* (2×1)-reconstructed Si(100) surface with each dimer atom capped by one Cl, F atom (in C2HF3O2; bonded to C; one of 3 alike) of reacted CF3COOH (inserted into a surface Si-Si bond), θ = 0.85 nm⁻²: r2SCAN+rVV10 (remark: other products may be lower) bonded F–C distance 1.35 Å, height above the topmost non-hydrogen atom of the adsorbate-free surface 1.6 Å
* Ru(0001) slab with an ordered (2×2) overlayer of O adatoms in threefold hcp positions (¼ monolayer), F atom (in CF; bonded to C) of reacted CF2 (split into CF (on Ru) and F (on Ru)), θ = 0.99 nm⁻²: r2SCAN+rVV10 (remark: other products may be lower) bonded F–C distance 1.31 Å, height above the topmost non-hydrogen atom of the adsorbate-free surface 1.5 Å